r2SCAN meta-GGA run on Gd2Mn3Sb4S12 (space group P-1, No. 2) finished: gadolinium electric field gradient (Vzz) = -5.64 ×10²¹ V/m², asymmetry parameter η of the Gd EFG tensor = 0.57, unsigned quadrupole coupling constant (QCC) of Gd = 173 MHz, frequency of the uppermost Gd NQR line = 91.1 MHz
r2SCAN+U run on Sr2Ca2Mn3TiO12 (space group Pm, No. 6) finished: titanium electric field gradient (Vzz) = -2.97 ×10²¹ V/m², asymmetry parameter η of the Ti EFG tensor = 0.23, unsigned quadrupole coupling constant (QCC) of Ti = 17.7 MHz, frequency of the uppermost Ti NQR line = 3.78 MHz
r2SCAN meta-GGA run on FeRh3Al4 (space group P4/mmm, No. 123) finished: iron electric field gradient (Vzz) = -7.68 ×10²¹ V/m², asymmetry parameter η of the Fe EFG tensor = 0.00
r2SCAN+rVV10 run on CsTlY2S4 (space group P-6m2) finished: yttrium electric field gradient (Vzz) = 2.05 ×10²¹ V/m², asymmetry parameter η of the Y EFG tensor = 0.00
r2SCAN+rVV10 run on VTeI (space group P21/m, No. 11) finished: vanadium electric field gradient (Vzz) = 3.01 ×10²¹ V/m², asymmetry parameter η of the V EFG tensor = 0.52, unsigned quadrupole coupling constant (QCC) of V = 3.79 MHz, frequency of the uppermost V NQR line = 0.789 MHz, tellurium electric field gradient (Vzz) = -11.6 ×10²¹ V/m², asymmetry parameter η of the Te EFG tensor = 0.01
r2SCAN meta-GGA run on La2Ni3Rh (space group R-3m) finished: lanthanum electric field gradient (Vzz) = -1.00 ×10²¹ V/m², asymmetry parameter η of the La EFG tensor = 0.00, unsigned quadrupole coupling constant (QCC) of La = 4.96 MHz, frequency of the uppermost La NQR line = 1.06 MHz, nickel electric field gradient (Vzz) = 3.30 ×10²¹ V/m², asymmetry parameter η of the Ni EFG tensor = 0.99
r2SCAN meta-GGA run on (NH4)3Ga2(PO4)3 (space group C2/c) finished: gallium electric field gradient (Vzz) = -1.93 ×10²¹ V/m², asymmetry parameter η of the Ga EFG tensor = 0.85, unsigned quadrupole coupling constant (QCC) of Ga = 7.98 MHz, frequency of the uppermost Ga NQR line = 4.44 MHz
r2SCAN meta-GGA run on Y2Al2GeSi (space group Amm2, No. 38) finished: aluminum electric field gradient (Vzz) = -1.91 ×10²¹ V/m², asymmetry parameter η of the Al EFG tensor = 0.35, unsigned quadrupole coupling constant (QCC) of Al = 6.77 MHz, frequency of the uppermost Al NQR line = 1.98 MHz, germanium electric field gradient (Vzz) = 5.91 ×10²¹ V/m², asymmetry parameter η of the Ge EFG tensor = 0.82